According to DD-r2SCANH, Na2O7Si3 (C2/c) has an excess of the least direct gap over the band gap by DD-r2SCANH of 0.00 eV.
According to r2SCAN meta-GGA, CsYS2 (R-3m) has a density of 4.07 g/cm³, an energy above competing phases of -89 meV/atom and a cohesive energy of 4.82 eV/atom.